First-principles data

PHF₂ (space group P2₁2₁2₁), +2% biaxial strain parallel to (001)
functional: rev-vdW-DF2
energy relative to the unstrained cell: 0.670 meV/atom
mean in-plane stress, positive in tension: 0.417 GPa

PbNbO₃ (space group Pm3̄m)
functional: PBEsol
density: 8.785 g/cm³
mean distance to the nearest neighbour: 2.186 Å
lattice constant a: 4.037 Å
mean distance from the Nb site to its 6 nearest neighbours: 2.019 Å

HfPt₂SSe₅, 2D slab, uniaxially strained by +2% along a shortest lattice vector, transverse dimensions unchanged
functional: PBE
remark: doubtful
electron affinity: 4.76 eV

NaLaZr₂O₆ (space group Cmmm)
functional: r²SCAN
formation energy: -3.42 eV per atom

cesium silver antimony chloride double perovskite (space group Fm3̄m)
functional: r²SCAN
electron effective mass: 0.36 electron masses

AsTaO4 (space group Cmmm)
functional: MACE-MPA-0 (machine-learned potential)
volume: 12.5 Å³ per atom

Ti₆MgAlC₂ (space group P4/mmm)
functional: r²SCAN
formation energy: -0.57 eV per atom

Co₂NiSi₆ (space group I4/mmm), under uniaxial strain of +1% in the [110] direction
functional: PET-OMAD-S (machine-learned potential)
volume: 12.6 Å³ per atom